{"compound": "Ba2LaNbO6", "space_group": "C2/m", "system": "gallium atom occupying a niobium lattice site (Ga_{Nb}), 1 in every 4 substituted", "method": "r2SCAN+rVV10", "M_tot per cell [μB]": 2, "maximum atom-resolved spin moment [μB]": 0.301}
{"compound": "ordered In0.6Ga0.4P0.6Sb0.4", "space_group": "Cm", "method": "PET-OMat-S (machine-learned potential)", "bulk elastic modulus [GPa]": 51}
{"compound": "RbGeSbBr6", "space_group": "P312", "method": "DFT-PBEsol", "calculated width of the largest electronic gap close to E_F [eV]": 2.550, "calculated electronic gap between occupied and empty levels [eV]": 2.550}
{"compound": "Tl2MnSnCl6", "space_group": "R-3", "system": "(11-20) surface, 3.7 Å film", "method": "HSE12", "remark": "not the ground state", "electron affinity (EA) [eV]": 3.74}
{"compound": "Hf3S3Se2Te", "space_group": "P3m1", "system": "chlorine atom occupying a tellurium lattice site (Cl_{Te}), 1 in every 4 substituted", "method": "vdW-DF-cx", "density of states within about 0.4 eV of the Fermi energy [states/eV per atom]": 0.240}
{"compound": "CsKTe3", "space_group": "Cmc21", "method": "DFT-HSE06", "calculated band-gap energy [eV]": 1.33}
{"compound": "CdZn5S5Te", "space_group": "P3m1", "system": "neutral S vacancy (site 5 of 5), 36-atom cell", "method": "DFT-r2SCAN", "mean radial shift ⟨Δr⟩ of the defect's first neighbours (negative if inward) [Å]": -0.211, "largest atomic shift in the host crystal [Å]": 0.575}
{"compound": "V2TiMoS8", "space_group": "Pmm2", "system": "lead atom occupying a vanadium lattice site (Pb_{V}) (site 2 of 2), 1 in every 4 substituted", "method": "r2SCAN+rVV10", "energy of substitution [eV]": 5.61}